Calculated properties

| crystal | symmetry | case | method | remark | result | experiment |
|---|---|---|---|---|---|---|
| Mg3CdHgSeTe4 | Cm, monoclinic | - | MACE-MPA-0 (machine-learned potential) | - | Hill-averaged shear modulus GH 13.16 GPa; Hill Young's modulus EH 35.01 GPa; Poisson's ratio (Voigt–Reuss–Hill average) 0.330; aggregate compressional wave velocity VP 3.312 km/s; polycrystalline shear wave velocity 1.667 km/s; Debye temperature from elastic wave velocities 171.4 K | - |
| Mg6ZnGa2 | P-62m | - | SevenNet-l3i5 (machine-learned potential) | - | Hill-averaged shear modulus GH 13.45 GPa; Hill Young's modulus EH 36.79 GPa; C11 71.48 GPa; C12 38.91 GPa; C13 39.88 GPa; C33 48.14 GPa | - |
| PbSn4MgSe6 | P2/m, monoclinic | - | PET-OMat-S (machine-learned potential) | - | Hill-averaged shear modulus GH 23.64 GPa; Hill Young's modulus EH 60.86 GPa; Poisson's ratio (Voigt–Reuss–Hill average) 0.287; aggregate compressional wave velocity VP 3.630 km/s; polycrystalline shear wave velocity 1.984 km/s; Debye temperature from elastic wave velocities 219.1 K | - |
| NiCd3 | Pm-3m, cubic | - | PET-OMat-S (machine-learned potential) | - | Hill-averaged shear modulus GH 15.53 GPa; Hill Young's modulus EH 44.07 GPa; C11 95.25 GPa; C12 88.68 GPa; C44 37.47 GPa; Poisson's ratio (Voigt–Reuss–Hill average) 0.419 | - |
| ZrNi7 | P-6m2, hexagonal | - | EAM (force field) | - | Hill-averaged shear modulus GH 61.44 GPa; Hill Young's modulus EH 163.3 GPa; C11 264.9 GPa; C12 132.8 GPa; C13 91.98 GPa; C33 272.1 GPa | - |
| Zr4V2Ge5 | Ibam | - | PET-OMat-S (machine-learned potential) | - | Hill-averaged shear modulus GH 84.28 GPa; Hill Young's modulus EH 207.6 GPa; Poisson's ratio (Voigt–Reuss–Hill average) 0.232; aggregate compressional wave velocity VP 5.804 km/s; polycrystalline shear wave velocity 3.431 km/s; Debye temperature from elastic wave velocities 435.9 K | - |
| MnIr2 | Cmcm, orthorhombic | - | SevenNet-0 (machine-learned potential) | not the ground state | Hill-averaged shear modulus GH 42.14 GPa; Hill Young's modulus EH 119.9 GPa; Poisson's ratio (Voigt–Reuss–Hill average) 0.423; aggregate compressional wave velocity VP 4.220 km/s; polycrystalline shear wave velocity 1.543 km/s; Debye temperature from elastic wave velocities 217.8 K | - |
| V4C2InSn | P-6m2 | - | DFT (r2SCAN) | - | Hill-averaged shear modulus GH 92.34 GPa; Hill Young's modulus EH 231.4 GPa; C11 258.9 GPa; C12 64.25 GPa; C13 124.5 GPa; C33 278.2 GPa | - |
| Co3Mo2Al | P4/mmm | - | MACE-MPA-0 (machine-learned potential) | - | Hill-averaged shear modulus GH 115.3 GPa; Hill Young's modulus EH 299.8 GPa; C11 394.7 GPa; C12 143.0 GPa; C13 200.4 GPa; C33 373.1 GPa | - |
| FeCo2Ir2ZnGa2 | Imma, orthorhombic | - | MACE-MPA-0 (machine-learned potential) | - | Hill-averaged shear modulus GH 76.73 GPa; Hill Young's modulus EH 202.7 GPa; highest Γ-point phonon frequency of the simulation cell 233.6 1/cm; energy difference ΔE with respect to the P4mm ordered configuration 3.689 meV per atom; Poisson's ratio (Voigt–Reuss–Hill average) 0.321; aggregate compressional wave velocity VP 4.893 km/s | - |
| WCu3Ni4 | I4/mmm, tetragonal | - | MACE-MPA-0 (machine-learned potential) | - | Hill-averaged shear modulus GH 76.90 GPa; Hill Young's modulus EH 200.9 GPa; C11 255.0 GPa; C12 142.1 GPa; C13 143.9 GPa; C33 199.0 GPa | - |
| InBi2 | P6/mmm, hexagonal | - | SevenNet-0 (machine-learned potential) | - | Hill-averaged shear modulus GH 3.47 GPa; Hill Young's modulus EH 10.13 GPa; C11 43.71 GPa; C12 42.12 GPa; C13 31.08 GPa; C33 79.08 GPa | - |
| TaTiW2Co8 | P3m1 | - | PET-OMat-S (machine-learned potential) | - | Hill-averaged shear modulus GH 100.1 GPa; Hill Young's modulus EH 260.4 GPa; C11 390.3 GPa; C12 142.7 GPa; C13 133.2 GPa; C33 368.2 GPa | - |
| In3Ga3PSb5 | Pm, monoclinic | - | PET-MAD-S 1.6 (machine-learned potential) | - | Hill-averaged shear modulus GH 25.46 GPa; Hill Young's modulus EH 64.88 GPa; Poisson's ratio (Voigt–Reuss–Hill average) 0.274; empirical Vickers hardness estimate 3.844 GPa; aggregate compressional wave velocity VP 3.875 km/s; polycrystalline shear wave velocity 2.161 km/s | - |
| InGa2BAs4 | P-4m2 | - | MACE-MPA-0 (machine-learned potential) | - | Hill-averaged shear modulus GH 29.14 GPa; Hill Young's modulus EH 76.13 GPa; C11 107.7 GPa; C12 28.98 GPa; C13 54.53 GPa; C33 101.1 GPa | - |
| Ti2ReIr2CoAl2 | P-4m2, tetragonal | - | MACE-MPA-0 (machine-learned potential) | - | Hill-averaged shear modulus GH 107.9 GPa; Hill Young's modulus EH 282.1 GPa; C11 397.8 GPa; C12 151.9 GPa; C13 184.2 GPa; C33 355.5 GPa | - |
| Cd2BO3F | R-3c | - | DFT (r2SCAN) | - | Hill-averaged shear modulus GH 8.29 GPa; Hill Young's modulus EH 23.92 GPa; C11 115.4 GPa; C12 67.89 GPa; C13 57.92 GPa | - |
| Ag3TaSSe3 | R3m, rhombohedral | - | PET-OMat-S (machine-learned potential) | - | Hill-averaged shear modulus GH 10.47 GPa; Hill Young's modulus EH 26.98 GPa; C11 33.70 GPa; C12 12.73 GPa; C13 16.44 GPa; C33 33.04 GPa | - |
| Pb3SnSe4 | Cmmm, orthorhombic | - | MACE-MPA-0 (machine-learned potential) | - | Hill-averaged shear modulus GH 21.26 GPa; Hill Young's modulus EH 55.02 GPa; Poisson's ratio (Voigt–Reuss–Hill average) 0.294; aggregate compressional wave velocity VP 3.134 km/s; polycrystalline shear wave velocity 1.694 km/s; Debye temperature from elastic wave velocities 182.0 K | - |
| NaYbSe2 | P63/mmc, hexagonal | - | PET-OMat-S (machine-learned potential) | - | Hill-averaged shear modulus GH 19.39 GPa; Hill Young's modulus EH 50.24 GPa; C11 88.85 GPa; C12 25.91 GPa; C13 18.48 GPa; C33 69.48 GPa | - |
| BiSbSe3 | P-1, triclinic | - | MACE-MPA-0 (machine-learned potential) | - | Hill-averaged shear modulus GH 8.90 GPa; Hill Young's modulus EH 22.73 GPa; highest Γ-point phonon frequency of the simulation cell 202.3 1/cm; energy difference ΔE with respect to the P21/m ordered configuration -5.922 meV per atom; Poisson's ratio (Voigt–Reuss–Hill average) 0.277; aggregate compressional wave velocity VP 2.213 km/s | - |
| Pt5Ge | C2/m, monoclinic | - | MACE-MPA-0 (machine-learned potential) | - | Hill-averaged shear modulus GH 47.80 GPa; Hill Young's modulus EH 133.6 GPa; Poisson's ratio (Voigt–Reuss–Hill average) 0.398; aggregate compressional wave velocity VP 3.895 km/s; polycrystalline shear wave velocity 1.606 km/s; Debye temperature from elastic wave velocities 216.3 K | - |
| Ti2O3 | Ia-3, cubic | lattice fixed to that of Mn2O3 | MACE-MPA-0 (machine-learned potential) | - | Hill-averaged shear modulus GH 41.54 GPa; Hill Young's modulus EH 112.6 GPa; C11 187.2 GPa; C12 101.3 GPa; C44 40.62 GPa; Poisson's ratio (Voigt–Reuss–Hill average) 0.356 | unstrained Ti2O3 (R-3c): shear modulus 94.5 GPa; unstrained Ti2O3 (α-Al2O3 type, R-3c): Poisson's ratio 0.303 (300 K, Hill average of single-crystal constants, ultrasonic pulse) |
| Sc2V3Fe | P63/mmc | on the lattice of Sc2Mn3Fe | SevenNet-l3i5 (machine-learned potential) | - | Hill-averaged shear modulus GH 8.96 GPa; Hill Young's modulus EH 26.43 GPa; C11 184.4 GPa; C12 169.1 GPa; C13 163.3 GPa; C33 190.5 GPa | - |